Formula & Symmetry & Method & Density of states N(E) averaged over approximately E$_{F}$ ± 0.2 eV [states/eV per atom] \\
\hline
orthorhombic hafnium zirconium titanium nitride (Hf$_{3}$ZrTiN$_{5}$) & Imm2 & PBE & 0.341 \\